Computed values

| Formula | Space group | Method | Result |
|---|---|---|---|
| Y6ZnS4 | Cmcm | r²SCAN | minimum Y–S interatomic distance 2.72 Å; minimum Y–Zn interatomic distance 2.97 Å |
| YRuGe | I4/mmm, #139 | r²SCAN | minimum Ru–Ge interatomic distance 2.59 Å; minimum Y–Ru interatomic distance 2.89 Å |
| V₅Rh₆Zn | Immm, #71 | r²SCAN | minimum V–Rh interatomic distance 2.51 Å; minimum Rh–Zn interatomic distance 2.55 Å; distance between nearest vanadium atoms 2.64 Å |
| Y5Mg4In | P4/mmm | r²SCAN | minimum Y–In interatomic distance 3.27 Å; minimum Y–Mg interatomic distance 3.28 Å |
| Sr2ScRuO6 | C2/m | r²SCAN | minimum Ru–O interatomic distance 1.94 Å; minimum Sc–O interatomic distance 2.07 Å; minimum Sr–O interatomic distance 2.55 Å |
| Cs₂PbCu₂Cl₆ | C2/m, #12 | r2SCAN+rVV10 | minimum Cu–Cl interatomic distance 2.22 Å; minimum Pb–Cl interatomic distance 2.85 Å; minimum Cs–Cl interatomic distance 3.49 Å |
| Ba₂Sn₂S₅ | C2/m, #12 | r2SCAN+rVV10 | minimum Sn–S interatomic distance 2.43 Å; minimum Ba–S interatomic distance 3.10 Å |
| BaCaMg₂Rh | P4/mmm, #123 | r²SCAN | minimum Mg–Rh interatomic distance 2.63 Å; minimum Ca–Rh interatomic distance 2.67 Å; minimum Ba–Ca interatomic distance 3.72 Å |
| Mg₃Rh₂ | I4/mmm, #139 | r²SCAN | minimum Mg–Rh interatomic distance 2.62 Å |
| Gd₂ThP₃ | Immm, #71 | r²SCAN | minimum Gd–P interatomic distance 2.88 Å; minimum Th–P interatomic distance 2.90 Å |
| HoH2Br | R-3m | r2SCAN+rVV10 | minimum Ho–H interatomic distance 2.15 Å; minimum Ho–Br interatomic distance 2.88 Å |
| Ca₂MnBr₆ | C2/m, #12 | r2SCAN+U+rVV10 | minimum Mn–Br interatomic distance 2.70 Å; minimum Ca–Br interatomic distance 2.87 Å |
| Mg₃ZnGa₄ | C2/m, #12 | r²SCAN | distance between nearest gallium atoms 2.54 Å; minimum Zn–Ga interatomic distance 2.57 Å; minimum Mg–Ga interatomic distance 2.75 Å; minimum Mg–Zn interatomic distance 2.78 Å |
| Ho₂RuB₆ | Pbam, #55 | r²SCAN | distance between nearest boron atoms 1.72 Å; minimum Ru–B interatomic distance 2.33 Å; minimum Ho–B interatomic distance 2.59 Å |
| C₆H₁₅NO₈ | P2₁, #4 | r2SCAN+rVV10 | minimum H–O interatomic distance 0.98 Å; minimum H–N interatomic distance 1.03 Å; minimum C–H interatomic distance 1.09 Å; minimum C–O interatomic distance 1.23 Å |
| CsHI | Immm, #71 | r2SCAN+rVV10 | distance between nearest hydrogen atoms 0.75 Å; minimum H–I interatomic distance 3.45 Å; minimum Cs–H interatomic distance 3.61 Å |
| Y₅Si₃H | P6₃/mcm, #193 | r²SCAN | minimum Y–H interatomic distance 2.64 Å; minimum Y–Si interatomic distance 2.88 Å |
| CaPd4Ge2 | P42/mnm | r²SCAN | minimum Pd–Ge interatomic distance 2.51 Å; minimum Ca–Ge interatomic distance 3.06 Å |
| Ca₂Ag₃Ga₂ | C2/m, #12 | r²SCAN | minimum Ag–Ga interatomic distance 2.69 Å; minimum Ca–Ga interatomic distance 3.09 Å |
| Zr₂Cu₅Zn₁₂ | R3̄m, #166 | r²SCAN | minimum Cu–Zn interatomic distance 2.47 Å; distance between nearest copper atoms 2.57 Å; minimum Zr–Cu interatomic distance 2.91 Å |
| LuPd5P | P4/mmm | r²SCAN | minimum Pd–P interatomic distance 2.44 Å; minimum Lu–Pd interatomic distance 2.82 Å |
| VTe₄ | P4/nbm, #125 | r2SCAN+rVV10 | distance between nearest tellurium atoms 2.86 Å; minimum V–Te interatomic distance 2.88 Å |
| LaCrO₄Cl | C2/m, #12 | r²SCAN | minimum Cr–O interatomic distance 1.61 Å; minimum La–O interatomic distance 2.47 Å; minimum La–Cl interatomic distance 2.83 Å |
| LaCuSi | P4/nmm, #129 | r²SCAN | minimum Cu–Si interatomic distance 2.53 Å; minimum La–Cu interatomic distance 3.01 Å |